Simulation summary

(100)-oriented chalcostibite copper antimony disulfide surface, 9.2 Å thick film | PET-OMat-S (machine-learned potential) | surface formation energy 0.33 J/m^2
D019 Mg₀.₂₅Cd₀.₇₅, In substitutional on Cd (In_Cd), 1 of 18 replaced | PET-MAD-S 1.6 (machine-learned potential) (remark: doubtful: it relaxed to a cell whose proportions differ from the given one's by over 8%) | energy of substitution 0.11 eV
manganese silicon nitride [Pna2₁], In substitutional on Si (In_Si), 1 of 8 replaced | PBEsol | energy of substitution 4.12 eV
θ-CuGa₂, -0.75% biaxial strain in the (001) plane | PBE | DOS within ~0.4 eV of E_F 0.267 states/eV per atom
(10-10)-oriented aluminum nitride surface, 8.1 Å thick film | LAK (remark: doubtful: it includes the strain energy of another functional's geometry) | surface formation energy 2.29 J/m^2
(11-20)-oriented hexagonal diamond silicon surface, d_slab = 9.6 Å, hydrogen termination | HSE06@PBE | ionization potential (IP) 5.12 eV
RuCoSi₂, (001) slab, thickness ≈ 9 Å, Ir substituted for the outermost Ru | LDA | DOS within ~0.2 eV of E_F 0.579 states/eV per atom
ordered Cd₀.₅Zn₀.₅Sn₀.₅Ge₀.₅O₃ [R3], Al substitutional on Sn (Al_Sn), 1 of 4 replaced | PBE+D3(BJ) | computed widest band gap in the vicinity of the Fermi level 1.590 eV | computed E_LUMO − E_HOMO 0.000 eV